Calculated properties

| crystal | symmetry | case | functional | remark | result |
|---|---|---|---|---|---|
| η-Cu2In | P63/mmc | at 5 GPa | PBEsol | - | N(E) within ~0.2 eV of EF 0.186 states/eV per atom |
| CSi3O8 | Fmm2, No. 42 | - | r2SCAN | - | cell volume per atom 15 A^3/atom |
| Al4PSbAs2 | I-4, No. 82 | - | PBEsol | - | cell volume per atom 24 A^3/atom |
| In2GeSiO7 | Cm, No. 8 | (001) biaxial strain, ε = -1.5% | MACE-MPA-0 (machine-learned potential) | - | E(ε) − E(0) 2.904 meV per atom; avg. in-plane stress (+ = tension) -2.372 GPa |
| WNb | Cmmm, No. 65 | - | WC | - | N(E) within ~0.2 eV of EF 0.617 states/eV per atom; Fermi velocity averaged over the Fermi surface 7.574 10⁵ m/s |
| Ta3NbN4O4 | Cm, No. 8 | (100) biaxial strain, ε = -2% | PBE | doubtful | CBM effective mass 0.87 m0 |
| Sn2SiGeO8 | Pmmm, No. 47 | (001) biaxial strain, ε = +0.5% | PBEsol | - | computed VBM–CBM gap 1.0 eV |
| Ba2TiTaO6 | P4/mmm, No. 123 | (001) biaxial strain, ε = -2.25% | MACE-MPA-0 (machine-learned potential) | - | E(ε) − E(0) 14.57 meV per atom; avg. in-plane stress (+ = tension) -7.814 GPa |
| InAlGaSb3 | Cm, No. 8 | - | LDA | - | cell volume per atom 30 A^3/atom |
| GaIn3As4 | R3m | - | PET-OMat-S (machine-learned potential) | - | cell volume per atom 28 A^3/atom |
| CsYHgSe3 | Cmcm, No. 63 | (001) biaxial strain, ε = +2% | r2SCAN | - | longest center-to-vertex distance in the Hg coordination polyhedron 2.773 Å; ε⊥ (normal to the (001) plane) -0.541 % |
| t-selenium | - | +2% uniaxial strain parallel to [11-20] | MACE-MPA-0+D3(BJ) (machine-learned potential) | - | E(ε) − E(0) 0.447 meV per atom; uniaxial stress (+ tensile, − compressive) 0.251 GPa |
| InGa2AlO6 | R3 | - | SevenNet-0 (machine-learned potential) | - | softest optical mode frequency at q = 0 (negative if unstable) 140.8 cm-1 |
| Mo4S3Se4Te | Pm, No. 6 | - | HSE06@PBE | - | computed direct gap Eg,dir 1.566 eV |
| phosphorus pentaselenide (P2Se5) | Fdd2, No. 43 | - | PBEsol | - | enthalpy of formation 0.1 eV atom⁻¹ |
| ScMoGa2 | Pmm2, No. 25 | - | r2SCAN | doubtful: it includes the strain energy of another functional's geometry | enthalpy of formation -0.2 eV atom⁻¹ |